r²SCAN+rVV10 predicts that a film of Ag(100) (Fm-3m) on Cu2ZnGeTe4(100) (I-4), lattice match 3 (remark: this method failed a lab check: work of separation) has a work of interfacial separation of 1.07 J m⁻².

r²SCAN+rVV10 predicts that I-42d CdSnAs2(110) on Pm-3m BaSnO3(110) has a work of interfacial separation of 1.19 J m⁻², a shortest interatomic distance across the interface of 2.08 Å and an interface dipole barrier of 0.435 eV.

r²SCAN+rVV10 with HSE06 band edges gives a Rb2P3(111) (Fmmm)/ZnTe(110) (F-43m) heterostructure a VBM of the film relative to the substrate of 0.740 eV and a CBM of the film relative to the substrate of 0.0622 eV.

r²SCAN+U predicts that the (110) facet of double perovskite Ba2NiMoO6 has a surface formation energy of 1.02 J m⁻².

r²SCAN+rVV10 with HSE06 band edges predicts that Pnma BaCu2Se2(101) on Pnma BiF3(100) has a VBM of the film relative to the substrate of 4.26 eV.

a dielectric-dependent hybrid with spin–orbit coupling gives β-Al1.25Ga0.75O3/β-Ga2O3 on β-Al1.25Ga0.75O3(010) a CBM of the second layer relative to the first layer of -1.41 eV, a theoretical band gap of the first layer of 6.74 eV and a theoretical band gap of the second layer of 5.26 eV.

r²SCAN+rVV10 gives a film of AuI(001) (P42/ncm) on AlSb(110) (F-43m), lattice match 2 a work of interfacial separation of 0.210 J m⁻², a shortest interatomic distance across the interface of 3.88 Å and an interface dipole barrier of -0.207 eV.

r²SCAN+rVV10 predicts that a bilayer with Mo0.5W0.5Te2 on top of MoSeTe has an areal binding energy of 17.2 meV/Å^2, an interface spacing of 3.92 Å and an interfacial dipole step ΔV of 0.0300 eV.

r²SCAN+rVV10 gives a film of BaNb4O6(001) (P4/mmm) on ZnSe(110) (F-43m) (remark: this method failed a lab check: work of separation) a work of interfacial separation of 0.559 J m⁻².

r²SCAN+rVV10 gives a film of PtGeSe(010) (Pca21) on ZnCr2O4(100) (Fd-3m) a shortest interatomic distance across the interface of 2.21 Å and an interface dipole barrier of -0.170 eV.

r²SCAN+rVV10 gives a film of YB2(11-20) (P6/mmm) on InGaSb2(100) (P-4m2) [zincblende (110)] (remark: this method failed a lab check: work of separation) a work of interfacial separation of 1.77 J m⁻².

r²SCAN+rVV10 with HSE06 band edges gives a bilayer with arsenene on top of MoS2 (remark: this method failed a lab check: barrier for holes) a VBM of the bottom layer relative to the top layer of -0.522 eV.

r²SCAN+rVV10 gives a film of Al(100) (Fm-3m) on BeTe(100) (F-43m), lattice match 2 (remark: this method failed a lab check: work of separation) a work of interfacial separation of 0.990 J m⁻².

r²SCAN+rVV10 predicts that P63/mmc La(0001) on P-3m1 SrZn2As2(0001) (remark: this method failed a lab check: work of separation) has a work of interfacial separation of 2.02 J m⁻².

r²SCAN+rVV10 gives a film of Ba3As2O8(01-12) (R-3m) on CaZrO3(001) (Pnma) a work of interfacial separation of 1.23 J m⁻², a shortest interatomic distance across the interface of 2.35 Å and an interface dipole barrier of -0.692 eV.

r²SCAN+rVV10 gives monoclinic Lu(SeO3)F (space group P21/m) a ρ_calc of 5.65 g/cm3, an energy relative to competing phases of 23 meV per atom and a cohesive energy (E_coh) of 5.36 eV per atom.

r²SCAN+rVV10 gives P63/mmc SrAgP(0001) on I4/mmm Sr4As2O(101) a work of interfacial separation of 1.01 J m⁻², a shortest interatomic distance across the interface of 2.30 Å and an interface dipole barrier of 0.909 eV.

r²SCAN+rVV10 with HSE06 band edges predicts that a RbO(001) (Immm)/Ga2O3(100) (C2/m) heterostructure has a VBM of the film relative to the substrate of 3.07 eV and a CBM of the film relative to the substrate of 2.40 eV.

r²SCAN+rVV10 predicts that a film of In(101) (I4/mmm) on HfTe5(010) (Cmcm) has a work of interfacial separation of 0.297 J m⁻², a shortest interatomic distance across the interface of 2.96 Å and a work function difference (film minus the substrate) of -0.614 eV.

r²SCAN+rVV10 predicts that a film of ZrGeTe4(010) (Cmc21) on Si(110) (Fd-3m), lattice match 4 has a work of interfacial separation of 0.563 J m⁻², a shortest interatomic distance across the interface of 2.52 Å and an interface dipole barrier of -0.401 eV.

r²SCAN+rVV10 gives Pm-3m NbRh3(100) on Fm-3m CdF2(111), fit 3 a shortest interatomic distance across the interface of 1.96 Å and an interface dipole barrier of -0.188 eV.

r2SCAN predicts that a CoSi2/ZnS(001) Schottky junction has an interfacial energy of 1.18 J m⁻².

r²SCAN+rVV10 gives a film of NbSe2(0001) (P63/mmc) on FePt(101) (P4/mmm) a shortest interatomic distance across the interface of 2.48 Å.

r²SCAN+rVV10 predicts that P21/c SrNb2O6(101) on I-42d CuAlS2(101) has a work of interfacial separation of 1.13 J m⁻², a shortest interatomic distance across the interface of 1.75 Å and an interface dipole barrier of -1.31 eV.